Relaxed structures from a DFT study of atomic Cl adsorbed on Si-terminated NbSi2(10-12) precovered with 11.7 F per nm²

They can include metastable forms and reference structures, such as a clean host or a free molecule. Learned potentials proposed many of the starting structures, and made any amorphous part.

A slab (F18Nb27Si60), relaxed in rev-vdW-DF2 with the first 45 atoms held:
105
Lattice="14.3393 0 0 -4.658 10.7008 0 0 0 22.5" pbc="T T F"
Si 10.837 1.617 6
Si 6.56 2.243 6.037
Si -0.275 5.184 6
Si 9.787 5.81 6.037
Si 2.952 8.751 6
Si -1.325 9.377 6.037
Si 13.782 0.504 6.487
Si 2.67 4.071 6.487
Si 5.897 7.638 6.487
Nb 8.364 0.541 6.881
Si 4.105 1.081 6.863
Nb 11.592 4.108 6.881
Si 7.332 4.648 6.863
Nb 0.479 7.674 6.881
Si 10.559 8.215 6.863
Nb 0.284 2.986 7.313
Nb 3.511 6.553 7.313
Nb 6.738 10.12 7.313
Nb 1.702 0.082 7.744
Nb 4.929 3.648 7.744
Nb 8.156 7.215 7.744
Si 9.119 3.031 7.763
Si -1.993 6.598 7.763
Si 1.234 10.165 7.763
Si 12.238 1.901 8.138
Si 1.126 5.468 8.138
Si 4.353 9.035 8.138
Si 6.803 2.023 8.588
Si 2.526 2.649 8.626
Si 10.03 5.59 8.588
Si 5.753 6.216 8.626
Si -1.082 9.157 8.588
Si 8.981 9.783 8.626
Si 9.748 0.911 9.076
Si -1.364 4.478 9.076
Si 1.863 8.045 9.076
Nb 4.331 0.947 9.47
Si 0.071 1.487 9.451
Nb 7.558 4.514 9.47
Si 3.298 5.054 9.451
Nb 10.785 8.081 9.47
Si 6.525 8.621 9.451
Nb 10.589 3.393 9.901
Nb -0.523 6.96 9.901
Nb 2.704 10.526 9.901
Nb 11.996 0.458 10.25
Si 5.095 3.402 10.319
Nb 4.111 7.608 10.278
Si -2.817 10.577 10.331
Nb 0.896 4.072 10.374
Si 8.315 6.988 10.386
Si 8.219 2.295 10.685
Si 11.437 5.865 10.727
Si 0.32 9.425 10.703
Si 2.829 2.423 11.115
Si 5.993 6.014 11.188
Si 4.958 10.175 11.221
Si 12.846 3.044 11.252
Si 1.743 6.627 11.255
Si 9.189 9.55 11.262
Si 5.729 1.331 11.669
Si 8.979 4.877 11.671
Si -2.254 8.478 11.788
Nb 3.539 4.916 12.002
Si -0.774 5.457 11.987
Nb 0.288 1.356 12.108
Si 10.389 1.849 12.053
Nb 6.716 8.452 12.069
Si 2.498 9.022 12.087
Nb 3.353 0.207 12.41
Nb 6.568 3.775 12.388
Nb 9.763 7.327 12.527
Si 12.223 0.477 12.793
Nb 7.975 0.822 12.822
Nb 0.077 7.97 12.839
Nb 11.234 4.327 12.859
Si 4.361 7.683 12.886
Si 1.322 3.749 12.96
Si 8.855 3.134 13.448
Si -3.626 10.018 13.415
Si -2.219 6.653 13.501
Si 0.931 10.317 13.509
F 4.701 3.635 13.611
Si 3.225 2.439 13.689
F 6.639 5.24 14.079
Si 2.86 6.28 14.061
Si 7.11 6.895 14.091
Si 6.141 9.823 14.128
F 0.591 4.613 14.185
F 9.82 8.882 14.293
F 8.74 6.523 14.408
F 4.635 10.573 14.414
Si -0.596 2.021 14.535
F 12.54 3.248 14.483
F 1.45 7.099 14.463
F -2.403 10.125 14.564
F 6.573 0.409 14.656
F 9.769 3.878 14.67
F -1.285 7.441 14.684
F 3.25 2.522 15.296
F 12.967 0.962 15.482
F 3.326 5.86 15.533
F 6.598 7.118 15.592
F 0.419 2.57 15.651
F 6.531 9.717 15.668

A slab (F18Nb27Si60), relaxed in rev-vdW-DF2 with the first 45 atoms held:
105
Lattice="14.3393 0 0 -4.658 10.7008 0 0 0 22.5" pbc="T T F"
Si 10.837 1.617 6
Si 6.56 2.243 6.037
Si -0.275 5.184 6
Si 9.787 5.81 6.037
Si 2.952 8.751 6
Si -1.325 9.377 6.037
Si 13.782 0.504 6.487
Si 2.67 4.071 6.487
Si 5.897 7.638 6.487
Nb 8.364 0.541 6.881
Si 4.105 1.081 6.863
Nb 11.592 4.108 6.881
Si 7.332 4.648 6.863
Nb 0.479 7.674 6.881
Si 10.559 8.215 6.863
Nb 0.284 2.986 7.313
Nb 3.511 6.553 7.313
Nb 6.738 10.12 7.313
Nb 1.702 0.082 7.744
Nb 4.929 3.648 7.744
Nb 8.156 7.215 7.744
Si 9.119 3.031 7.763
Si -1.993 6.598 7.763
Si 1.234 10.165 7.763
Si 12.238 1.901 8.138
Si 1.126 5.468 8.138
Si 4.353 9.035 8.138
Si 6.803 2.023 8.588
Si 2.526 2.649 8.626
Si 10.03 5.59 8.588
Si 5.753 6.216 8.626
Si -1.082 9.157 8.588
Si 8.981 9.783 8.626
Si 9.748 0.911 9.076
Si -1.364 4.478 9.076
Si 1.863 8.045 9.076
Nb 4.331 0.947 9.47
Si 0.071 1.487 9.451
Nb 7.558 4.514 9.47
Si 3.298 5.054 9.451
Nb 10.785 8.081 9.47
Si 6.525 8.621 9.451
Nb 10.589 3.393 9.901
Nb -0.523 6.96 9.901
Nb 2.704 10.526 9.901
Nb 11.996 0.458 10.249
Si 5.095 3.402 10.318
Nb 4.112 7.608 10.278
Si -2.817 10.577 10.331
Nb 0.896 4.072 10.374
Si 8.315 6.988 10.386
Si 8.22 2.295 10.685
Si 11.437 5.865 10.727
Si 0.319 9.425 10.704
Si 2.829 2.423 11.115
Si 5.994 6.014 11.187
Si 4.958 10.175 11.221
Si 12.846 3.044 11.252
Si 1.743 6.627 11.255
Si 9.189 9.55 11.261
Si 5.729 1.331 11.669
Si 8.979 4.877 11.671
Si -2.254 8.478 11.788
Nb 3.539 4.917 12.002
Si -0.774 5.457 11.987
Nb 0.288 1.356 12.108
Si 10.389 1.848 12.053
Nb 6.717 8.452 12.069
Si 2.498 9.021 12.087
Nb 3.353 0.206 12.411
Nb 6.568 3.775 12.388
Nb 9.762 7.327 12.527
Si 12.223 0.475 12.793
Nb 7.975 0.821 12.822
Nb 0.077 7.971 12.838
Nb 11.234 4.327 12.859
Si 4.362 7.684 12.886
Si 1.321 3.749 12.959
Si 8.855 3.133 13.448
Si -3.626 10.018 13.415
Si -2.219 6.653 13.5
Si 0.932 10.317 13.509
F 4.701 3.638 13.61
Si 3.223 2.438 13.688
F 6.64 5.239 14.079
Si 2.86 6.281 14.061
Si 7.111 6.894 14.091
Si 6.141 9.821 14.129
F 0.592 4.613 14.186
F 9.82 8.882 14.294
F 8.739 6.523 14.408
F 4.637 10.572 14.415
Si -0.599 2.022 14.534
F 12.541 3.254 14.482
F 1.449 7.1 14.464
F -2.404 10.125 14.565
F 6.573 0.408 14.656
F 9.769 3.878 14.67
F -1.286 7.441 14.683
F 3.249 2.524 15.295
F 12.957 0.969 15.481
F 3.326 5.861 15.532
F 6.596 7.116 15.591
F 0.418 2.567 15.651
F 6.533 9.714 15.668

A slab (F18Nb27Si60), relaxed in rev-vdW-DF2 with the first 45 atoms held:
105
Lattice="14.3393 0 0 -4.658 10.7008 0 0 0 22.5" pbc="T T F"
Si 10.837 1.617 6
Si 6.56 2.243 6.037
Si -0.275 5.184 6
Si 9.787 5.81 6.037
Si 2.952 8.751 6
Si -1.325 9.377 6.037
Si 13.782 0.504 6.487
Si 2.67 4.071 6.487
Si 5.897 7.638 6.487
Nb 8.364 0.541 6.881
Si 4.105 1.081 6.863
Nb 11.592 4.108 6.881
Si 7.332 4.648 6.863
Nb 0.479 7.674 6.881
Si 10.559 8.215 6.863
Nb 0.284 2.986 7.313
Nb 3.511 6.553 7.313
Nb 6.738 10.12 7.313
Nb 1.702 0.082 7.744
Nb 4.929 3.648 7.744
Nb 8.156 7.215 7.744
Si 9.119 3.031 7.763
Si -1.993 6.598 7.763
Si 1.234 10.165 7.763
Si 12.238 1.901 8.138
Si 1.126 5.468 8.138
Si 4.353 9.035 8.138
Si 6.803 2.023 8.588
Si 2.526 2.649 8.626
Si 10.03 5.59 8.588
Si 5.753 6.216 8.626
Si -1.082 9.157 8.588
Si 8.981 9.783 8.626
Si 9.748 0.911 9.076
Si -1.364 4.478 9.076
Si 1.863 8.045 9.076
Nb 4.331 0.947 9.47
Si 0.071 1.487 9.451
Nb 7.558 4.514 9.47
Si 3.298 5.054 9.451
Nb 10.785 8.081 9.47
Si 6.525 8.621 9.451
Nb 10.589 3.393 9.901
Nb -0.523 6.96 9.901
Nb 2.704 10.526 9.901
Nb 12.003 0.477 10.283
Si 5.087 3.41 10.32
Nb 4.107 7.615 10.292
Si -2.794 10.567 10.322
Nb 0.9 4.072 10.391
Si 8.309 6.994 10.385
Si 8.215 2.3 10.687
Si 11.451 5.869 10.717
Si 0.32 9.408 10.726
Si 2.837 2.406 11.123
Si 12.846 3.061 11.241
Si 5.985 6.021 11.195
Si 9.2 9.535 11.216
Si 4.946 10.184 11.233
Si 1.729 6.623 11.264
Si 5.754 1.352 11.608
Si 8.964 4.899 11.658
Si -2.206 8.463 11.774
Nb 0.284 1.344 12.038
Nb 3.523 4.899 12.008
Si -0.733 5.479 12.013
Si 10.371 1.87 12.052
Nb 6.707 8.479 12.093
Si 2.441 9.047 12.101
Nb 3.393 0.204 12.444
Nb 6.568 3.796 12.379
Nb 9.776 7.347 12.51
Si 12.152 0.459 12.845
Nb 7.952 0.836 12.828
Nb 11.206 4.358 12.83
Si 4.315 7.673 12.891
Nb 0.09 7.939 12.922
Si 1.32 3.682 13.001
Si -3.625 9.987 13.332
Si 8.849 3.155 13.429
Si -2.253 6.637 13.504
F 4.704 3.598 13.641
Si 3.265 2.417 13.705
Si 0.895 10.508 13.694
F 6.63 5.254 14.098
Si 2.88 6.212 14.084
Si 7.123 6.899 14.093
Si -0.784 2.019 14.161
Si 6.071 9.777 14.161
F 9.81 8.924 14.289
F 0.608 4.275 14.401
F 8.748 6.531 14.408
F 12.42 3.234 14.461
F 1.383 6.855 14.47
F -2.37 10.109 14.467
F 4.581 10.55 14.455
F 6.564 0.76 14.672
F 9.736 3.904 14.662
F -1.312 7.397 14.695
F 0.783 9.256 14.815
F 3.177 2.532 15.316
F 3.389 5.845 15.557
F 6.62 7.158 15.596
F -0.537 1.574 15.675
F 6.558 9.809 15.685

A slab (F18Nb27Si60), relaxed in rev-vdW-DF2 with the first 45 atoms held:
105
Lattice="14.3393 0 0 -4.658 10.7008 0 0 0 22.5" pbc="T T F"
Si 10.837 1.617 6
Si 6.56 2.243 6.037
Si -0.275 5.184 6
Si 9.787 5.81 6.037
Si 2.952 8.751 6
Si -1.325 9.377 6.037
Si 13.782 0.504 6.487
Si 2.67 4.071 6.487
Si 5.897 7.638 6.487
Nb 8.364 0.541 6.881
Si 4.105 1.081 6.863
Nb 11.592 4.108 6.881
Si 7.332 4.648 6.863
Nb 0.479 7.674 6.881
Si 10.559 8.215 6.863
Nb 0.284 2.986 7.313
Nb 3.511 6.553 7.313
Nb 6.738 10.12 7.313
Nb 1.702 0.082 7.744
Nb 4.929 3.648 7.744
Nb 8.156 7.215 7.744
Si 9.119 3.031 7.763
Si -1.993 6.598 7.763
Si 1.234 10.165 7.763
Si 12.238 1.901 8.138
Si 1.126 5.468 8.138
Si 4.353 9.035 8.138
Si 6.803 2.023 8.588
Si 2.526 2.649 8.626
Si 10.03 5.59 8.588
Si 5.753 6.216 8.626
Si -1.082 9.157 8.588
Si 8.981 9.783 8.626
Si 9.748 0.911 9.076
Si -1.364 4.478 9.076
Si 1.863 8.045 9.076
Nb 4.331 0.947 9.47
Si 0.071 1.487 9.451
Nb 7.558 4.514 9.47
Si 3.298 5.054 9.451
Nb 10.785 8.081 9.47
Si 6.525 8.621 9.451
Nb 10.589 3.393 9.901
Nb -0.523 6.96 9.901
Nb 2.704 10.526 9.901
Nb 11.996 0.462 10.256
Si 5.086 3.422 10.337
Nb 0.908 4.058 10.298
Nb 4.09 7.633 10.331
Si -2.802 10.581 10.342
Si 8.312 6.994 10.377
Si 8.221 2.296 10.689
Si 11.458 5.871 10.729
Si 0.322 9.418 10.726
Si 2.812 2.437 11.15
Si 12.856 3.056 11.222
Si 6.006 6.012 11.181
Si 1.744 6.636 11.163
Si 9.189 9.544 11.246
Si 4.948 10.155 11.258
Si 5.748 1.347 11.626
Si 8.988 4.896 11.653
Si -2.234 8.482 11.777
Nb 3.545 4.968 12.003
Si 2.432 9.035 12.047
Nb 0.279 1.358 12.095
Si 10.395 1.832 12.051
Si -0.629 5.418 12.148
Nb 6.721 8.446 12.076
Nb 6.591 3.788 12.387
Nb 3.393 0.228 12.459
Nb 9.762 7.337 12.511
Si 12.24 0.476 12.815
Nb 7.956 0.823 12.83
Si 1.296 3.74 12.849
Nb 11.248 4.344 12.839
Nb 0.084 7.933 12.877
Si 4.431 7.313 12.981
Si 8.885 3.144 13.417
Si -3.636 10.031 13.405
Si -2.251 6.652 13.486
F 4.664 3.661 13.641
Si 3.276 2.446 13.711
Si 1.704 6.013 13.686
Si 0.9 10.413 13.708
F 6.709 5.223 14.097
Si 7.152 6.894 14.091
Si 6.109 9.83 14.12
F 9.834 8.906 14.305
F 12.418 3.23 14.434
F 8.787 6.525 14.407
F 4.615 10.598 14.416
Si -0.552 2.182 14.48
F 3.939 7.877 14.46
F -2.369 10.131 14.516
F 6.587 0.658 14.671
F 9.738 3.889 14.668
F -1.324 7.402 14.691
F 0.88 9.098 14.777
F 3.15 2.605 15.305
F 1.93 5.847 15.278
F 0.345 3.124 15.442
F 13.275 1.105 15.565
F 6.675 7.138 15.599
F 6.565 9.794 15.648

A slab (ClF18Nb27Si60), relaxed in rev-vdW-DF2 with the first 45 atoms held:
106
Lattice="14.3393 0 0 -4.658 10.7008 0 0 0 22.5" pbc="T T F"
Si 10.837 1.617 6
Si 6.56 2.243 6.037
Si -0.275 5.184 6
Si 9.787 5.81 6.037
Si 2.952 8.751 6
Si -1.325 9.377 6.037
Si 13.782 0.504 6.487
Si 2.67 4.071 6.487
Si 5.897 7.638 6.487
Nb 8.364 0.541 6.881
Si 4.105 1.081 6.863
Nb 11.592 4.108 6.881
Si 7.332 4.648 6.863
Nb 0.479 7.674 6.881
Si 10.559 8.215 6.863
Nb 0.284 2.986 7.313
Nb 3.511 6.553 7.313
Nb 6.738 10.12 7.313
Nb 1.702 0.082 7.744
Nb 4.929 3.648 7.744
Nb 8.156 7.215 7.744
Si 9.119 3.031 7.763
Si -1.993 6.598 7.763
Si 1.234 10.165 7.763
Si 12.238 1.901 8.138
Si 1.126 5.468 8.138
Si 4.353 9.035 8.138
Si 6.803 2.023 8.588
Si 2.526 2.649 8.626
Si 10.03 5.59 8.588
Si 5.753 6.216 8.626
Si -1.082 9.157 8.588
Si 8.981 9.783 8.626
Si 9.748 0.911 9.076
Si -1.364 4.478 9.076
Si 1.863 8.045 9.076
Nb 4.331 0.947 9.47
Si 0.071 1.487 9.451
Nb 7.558 4.514 9.47
Si 3.298 5.054 9.451
Nb 10.785 8.081 9.47
Si 6.525 8.621 9.451
Nb 10.589 3.393 9.901
Nb -0.523 6.96 9.901
Nb 2.704 10.526 9.901
Nb 11.995 0.461 10.252
Si 5.095 3.414 10.336
Nb 0.91 4.059 10.3
Nb 4.09 7.619 10.306
Si -2.786 10.576 10.346
Si 8.315 6.992 10.38
Si 8.212 2.292 10.69
Si 11.462 5.87 10.739
Si 0.346 9.437 10.762
Si 2.815 2.437 11.165
Si 12.853 3.053 11.228
Si 5.999 6.017 11.186
Si 1.751 6.672 11.161
Si 9.187 9.543 11.234
Si 4.938 10.144 11.259
Si 5.722 1.343 11.628
Si 8.99 4.891 11.664
Si -2.206 8.487 11.766
Nb 3.543 4.973 11.995
Si 2.491 9.006 12.043
Nb 0.296 1.359 12.088
Si 10.378 1.82 12.062
Nb 6.719 8.453 12.07
Si -0.613 5.44 12.168
Nb 6.599 3.792 12.374
Nb 3.436 0.242 12.489
Nb 9.776 7.345 12.507
Si 12.24 0.487 12.811
Nb 7.931 0.79 12.814
Si 1.278 3.756 12.844
Nb 11.24 4.34 12.863
Nb 0.088 7.988 12.89
Si 4.419 7.339 12.973
Si 8.878 3.107 13.431
Si -3.655 10.021 13.39
Si -2.228 6.654 13.494
F 4.687 3.681 13.626
Si 3.289 2.474 13.708
Si 1.717 6.021 13.663
F 6.724 5.234 14.083
Si 7.14 6.912 14.086
Si 6.102 9.833 14.116
F 9.783 8.908 14.277
F 12.551 3.234 14.422
F 8.778 6.582 14.399
F 4.607 10.589 14.417
Si -0.486 2.138 14.494
F 3.988 7.825 14.494
Si 0.381 10.563 14.532
F 6.593 0.541 14.609
F -2.449 10.11 14.552
F -1.346 7.406 14.725
F 0.876 8.975 14.817
Cl 9.852 3.971 15.142
F 3.135 2.734 15.284
F 1.887 5.898 15.265
F 13.282 1.058 15.547
F 0.437 3.012 15.489
F 6.661 7.138 15.596
F 6.565 9.794 15.641
F 4.545 0.24 16.002

A slab (ClF18Nb27Si60), relaxed in rev-vdW-DF2 with the first 45 atoms held:
106
Lattice="14.3393 0 0 -4.658 10.7008 0 0 0 22.5" pbc="T T F"
Si 10.837 1.617 6
Si 6.56 2.243 6.037
Si -0.275 5.184 6
Si 9.787 5.81 6.037
Si 2.952 8.751 6
Si -1.325 9.377 6.037
Si 13.782 0.504 6.487
Si 2.67 4.071 6.487
Si 5.897 7.638 6.487
Nb 8.364 0.541 6.881
Si 4.105 1.081 6.863
Nb 11.592 4.108 6.881
Si 7.332 4.648 6.863
Nb 0.479 7.674 6.881
Si 10.559 8.215 6.863
Nb 0.284 2.986 7.313
Nb 3.511 6.553 7.313
Nb 6.738 10.12 7.313
Nb 1.702 0.082 7.744
Nb 4.929 3.648 7.744
Nb 8.156 7.215 7.744
Si 9.119 3.031 7.763
Si -1.993 6.598 7.763
Si 1.234 10.165 7.763
Si 12.238 1.901 8.138
Si 1.126 5.468 8.138
Si 4.353 9.035 8.138
Si 6.803 2.023 8.588
Si 2.526 2.649 8.626
Si 10.03 5.59 8.588
Si 5.753 6.216 8.626
Si -1.082 9.157 8.588
Si 8.981 9.783 8.626
Si 9.748 0.911 9.076
Si -1.364 4.478 9.076
Si 1.863 8.045 9.076
Nb 4.331 0.947 9.47
Si 0.071 1.487 9.451
Nb 7.558 4.514 9.47
Si 3.298 5.054 9.451
Nb 10.785 8.081 9.47
Si 6.525 8.621 9.451
Nb 10.589 3.393 9.901
Nb -0.523 6.96 9.901
Nb 2.704 10.526 9.901
Nb 12.004 0.475 10.279
Si 5.097 3.396 10.32
Nb 4.103 7.614 10.287
Si -2.776 10.562 10.327
Nb 0.896 4.073 10.384
Si 8.31 6.989 10.394
Si 8.203 2.295 10.685
Si 11.456 5.869 10.729
Si 0.331 9.431 10.775
Si 2.835 2.396 11.129
Si 5.974 6.024 11.197
Si 9.202 9.533 11.202
Si 4.944 10.179 11.231
Si 12.839 3.058 11.251
Si 1.733 6.636 11.259
Si 5.719 1.331 11.628
Si 8.963 4.892 11.67
Si -2.173 8.469 11.765
Nb 0.301 1.349 12.03
Nb 3.517 4.881 12.005
Si -0.715 5.495 12.027
Si 10.354 1.86 12.06
Nb 6.713 8.489 12.088
Si 2.489 9.011 12.06
Nb 6.568 3.794 12.368
Nb 3.441 0.223 12.504
Nb 9.797 7.356 12.509
Si 12.157 0.478 12.839
Nb 7.931 0.801 12.804
Nb 11.194 4.358 12.859
Si 4.348 7.673 12.884
Nb 0.109 7.986 12.933
Si 1.286 3.716 12.971
Si -3.637 9.98 13.309
Si 8.836 3.115 13.437
Si -2.219 6.635 13.515
F 4.708 3.612 13.638
Si 3.231 2.467 13.695
F 6.657 5.262 14.087
Si 2.919 6.207 14.085
Si 7.11 6.919 14.088
Si -0.723 1.986 14.172
Si 6.088 9.793 14.161
F 9.776 8.934 14.266
F 0.614 4.3 14.388
F 8.739 6.602 14.412
Si 5.022 0.037 14.546
F 12.527 3.218 14.469
F 1.422 6.843 14.456
F -2.427 10.097 14.485
F 4.595 10.547 14.456
F 6.601 0.65 14.625
F -1.32 7.409 14.724
F 0.801 9.142 14.821
Cl 9.831 3.988 15.138
F 3.043 2.713 15.281
F 3.434 5.864 15.561
F 6.584 7.163 15.586
F -0.471 1.514 15.675
F 6.584 9.823 15.682
F 4.551 0.429 16.021

A slab (ClF18Nb27Si60), relaxed in rev-vdW-DF2 with the first 45 atoms held:
106
Lattice="14.3393 0 0 -4.658 10.7008 0 0 0 22.5" pbc="T T F"
Si 10.837 1.617 6
Si 6.56 2.243 6.037
Si -0.275 5.184 6
Si 9.787 5.81 6.037
Si 2.952 8.751 6
Si -1.325 9.377 6.037
Si 13.782 0.504 6.487
Si 2.67 4.071 6.487
Si 5.897 7.638 6.487
Nb 8.364 0.541 6.881
Si 4.105 1.081 6.863
Nb 11.592 4.108 6.881
Si 7.332 4.648 6.863
Nb 0.479 7.674 6.881
Si 10.559 8.215 6.863
Nb 0.284 2.986 7.313
Nb 3.511 6.553 7.313
Nb 6.738 10.12 7.313
Nb 1.702 0.082 7.744
Nb 4.929 3.648 7.744
Nb 8.156 7.215 7.744
Si 9.119 3.031 7.763
Si -1.993 6.598 7.763
Si 1.234 10.165 7.763
Si 12.238 1.901 8.138
Si 1.126 5.468 8.138
Si 4.353 9.035 8.138
Si 6.803 2.023 8.588
Si 2.526 2.649 8.626
Si 10.03 5.59 8.588
Si 5.753 6.216 8.626
Si -1.082 9.157 8.588
Si 8.981 9.783 8.626
Si 9.748 0.911 9.076
Si -1.364 4.478 9.076
Si 1.863 8.045 9.076
Nb 4.331 0.947 9.47
Si 0.071 1.487 9.451
Nb 7.558 4.514 9.47
Si 3.298 5.054 9.451
Nb 10.785 8.081 9.47
Si 6.525 8.621 9.451
Nb 10.589 3.393 9.901
Nb -0.523 6.96 9.901
Nb 2.704 10.526 9.901
Nb 12.002 0.474 10.279
Si 5.097 3.396 10.322
Nb 4.104 7.612 10.288
Si -2.776 10.563 10.332
Nb 0.898 4.074 10.385
Si 8.305 6.99 10.385
Si 8.202 2.295 10.686
Si 11.456 5.87 10.714
Si 0.329 9.43 10.79
Si 2.833 2.392 11.133
Si 12.841 3.058 11.235
Si 5.976 6.024 11.199
Si 9.201 9.533 11.202
Si 4.944 10.18 11.236
Si 1.734 6.637 11.268
Si 5.719 1.327 11.629
Si 8.965 4.888 11.643
Si -2.184 8.475 11.791
Nb 0.286 1.355 12.03
Nb 3.517 4.875 12.005
Si -0.719 5.485 12.022
Si 10.348 1.856 12.055
Nb 6.722 8.486 12.091
Si 2.506 9.019 12.053
Nb 6.569 3.796 12.374
Nb 3.436 0.218 12.518
Nb 9.791 7.345 12.49
Si 12.147 0.467 12.839
Nb 7.933 0.816 12.811
Nb 11.191 4.353 12.81
Si 4.359 7.681 12.888
Si 1.281 3.707 12.978
Nb 0.103 7.982 12.968
Si -3.655 9.992 13.316
Si 8.842 3.137 13.428
Si -2.231 6.619 13.498
F 4.712 3.607 13.636
Si 3.231 2.466 13.701
F 6.645 5.264 14.091
Si 2.968 6.199 14.098
Si 7.154 6.904 14.09
Si -0.793 2.027 14.152
Si 6.072 9.786 14.161
F 9.791 8.906 14.263
F 0.582 4.291 14.385
F 8.776 6.517 14.393
Si 5.062 0.04 14.527
F 12.415 3.241 14.453
F 1.476 6.829 14.473
F -2.475 10.193 14.504
F 4.58 10.545 14.458
F 6.575 0.798 14.631
F 9.734 3.902 14.651
F 1.051 9.205 14.728
Cl -1.293 7.49 15.21
F 3.066 2.699 15.292
F 3.499 5.857 15.569
F 6.663 7.165 15.595
F -0.539 1.579 15.663
F 6.563 9.815 15.683
F 4.554 0.301 16.02

A slab (ClF18Nb27Si60), relaxed in rev-vdW-DF2 with the first 45 atoms held:
106
Lattice="14.3393 0 0 -4.658 10.7008 0 0 0 22.5" pbc="T T F"
Si 10.837 1.617 6
Si 6.56 2.243 6.037
Si -0.275 5.184 6
Si 9.787 5.81 6.037
Si 2.952 8.751 6
Si -1.325 9.377 6.037
Si 13.782 0.504 6.487
Si 2.67 4.071 6.487
Si 5.897 7.638 6.487
Nb 8.364 0.541 6.881
Si 4.105 1.081 6.863
Nb 11.592 4.108 6.881
Si 7.332 4.648 6.863
Nb 0.479 7.674 6.881
Si 10.559 8.215 6.863
Nb 0.284 2.986 7.313
Nb 3.511 6.553 7.313
Nb 6.738 10.12 7.313
Nb 1.702 0.082 7.744
Nb 4.929 3.648 7.744
Nb 8.156 7.215 7.744
Si 9.119 3.031 7.763
Si -1.993 6.598 7.763
Si 1.234 10.165 7.763
Si 12.238 1.901 8.138
Si 1.126 5.468 8.138
Si 4.353 9.035 8.138
Si 6.803 2.023 8.588
Si 2.526 2.649 8.626
Si 10.03 5.59 8.588
Si 5.753 6.216 8.626
Si -1.082 9.157 8.588
Si 8.981 9.783 8.626
Si 9.748 0.911 9.076
Si -1.364 4.478 9.076
Si 1.863 8.045 9.076
Nb 4.331 0.947 9.47
Si 0.071 1.487 9.451
Nb 7.558 4.514 9.47
Si 3.298 5.054 9.451
Nb 10.785 8.081 9.47
Si 6.525 8.621 9.451
Nb 10.589 3.393 9.901
Nb -0.523 6.96 9.901
Nb 2.704 10.526 9.901
Nb 12.008 0.473 10.277
Nb 0.872 4.071 10.325
Nb 4.109 7.607 10.282
Si -2.767 10.565 10.33
Si 5.097 3.419 10.358
Si 8.299 6.984 10.39
Si 8.196 2.299 10.702
Si 11.454 5.871 10.714
Si 0.345 9.421 10.785
Si 2.755 2.383 11.227
Si 12.841 3.057 11.21
Si 5.972 5.997 11.235
Si 1.728 6.635 11.243
Si 9.21 9.536 11.21
Si 4.959 10.169 11.235
Si 5.733 1.335 11.633
Si 8.948 4.885 11.659
Si -2.176 8.482 11.801
Nb 0.296 1.366 11.988
Si 10.361 1.845 12.046
Nb 3.508 4.874 11.964
Si -0.684 5.461 12.031
Nb 6.738 8.483 12.089
Si 2.534 8.992 12.057
Nb 3.49 0.205 12.505
Nb 6.553 3.776 12.464
Nb 9.802 7.343 12.488
Si 12.191 0.506 12.839
Nb 7.959 0.791 12.807
Nb 11.201 4.345 12.798
Si 1.295 3.808 12.925
Si 4.373 7.605 12.884
Nb 0.116 7.973 12.973
Si -3.603 10.04 13.315
Si 8.881 3.116 13.443
Si 3.978 2.786 13.527
Si -2.214 6.61 13.476
Si -0.657 2.1 14.136
F 6.692 5.303 14.134
Si 3.039 6.024 14.127
Si 7.178 6.937 14.111
Si 6.138 9.812 14.16
F 5.516 2.97 14.322
F 9.892 8.938 14.275
F 12.504 3.267 14.433
F 8.81 6.566 14.408
F 1.563 6.753 14.445
F 0.709 4.181 14.454
F -2.433 10.358 14.499
F 4.63 10.532 14.451
Si 0.471 10.7 14.52
F 6.697 0.639 14.623
F 9.799 3.879 14.655
F 1.036 9.132 14.753
F 3.108 2.673 14.907
Cl -1.292 7.474 15.204
F -0.401 1.641 15.639
F 3.533 5.783 15.628
F 6.699 7.22 15.616
F 6.641 9.865 15.679
F 4.625 0.329 15.999
